DFT results

an antiparallel bilayer of Bi2Se3 on InSe with its upper layer shifted 5/6 of the cell's long diagonal from AbbA AcBaC stacking (sites lettered from the bottom, anions in capitals, strained to a common lattice, AbbA BaCbA is at 1/3) was studied in r2SCAN+rVV10 (remark: not checked against measurements), where its energy relative to AbbA BaCbA stacking equals 57.21 meV per unit cell, its interlayer gap Δz between the interfacial atomic planes equals 3.455 Å and its electrostatic potential of the top vacuum region relative to the bottom one equals -22.1 mV.